First-principles data

crystal & space group & functional & calculated Eg(300 K) [eV] \\
\hline
YScRh2Te2 & I-42d & HSE06's gap, shifted by Allen-Heine-Cardona theory (PBEsol) and a learned potential's expansion (of a structure that only it relaxed) & 0.92 \\